Computed values

r²SCAN on HSE06 geometries predicts that Al on Mg's site next to Ti on Mg's site in MgO in Fm-3m (charge +1, spin 1, about C2v symmetry, nucleus: Mg with 6 O at 2.09 to 2.30 Å, 2.98 Å from the atom with the most spin, mean of 2 alike) (remark: the isotropic part lacks core polarization) has an isotropic part of the ²⁵Mg hyperfine tensor of 0.31 MHz and an anisotropic ²⁵Mg hyperfine coupling constant b (A∥ = a + 2b) of -0.20 MHz.